Simulation summary

optB88-vdW//rev-vdW-DF2 predicts that SiHCl3 adsorbed on Mo(110) (remark: the same calculation in rev-vdW-DF2 missed its lab check on binding energies; some starts fell apart, so it may be short-lived) has a free energy of adsorption with harmonic vibrational contributions at 200 °C and 10 Pa of 0.56 eV, a free energy of adsorption with harmonic vibrational contributions at 300 °C and 10 Pa of 0.80 eV and a free energy of adsorption with harmonic vibrational contributions at 400 °C and 10 Pa of 1.04 eV.